{"compound": "amorphous InGaZnO4 generated with a cooling rate of 3 K/ps", "system": "O atom (bonded to 1 Ga and 2 Zn at 1.80 to 1.98 Å), defect-free, quenched sample 7", "method": "r2SCAN with semicore states", "remark": "such values missed their lab check; a learned potential made the glass", "quadrupole coupling C_Q of ¹⁷O [MHz]": 5.41}